Simulation summary

compound & case & theory & shortest bond from adsorbate W to surface P [Å] & largest change in W–F bond distance upon adsorption [Å] \\
\hline
WF6 adsorbed on bare GaP(110) & coverage 0.80 per nm², intact & r2SCAN+rVV10 & 2.73 & 0.113 \\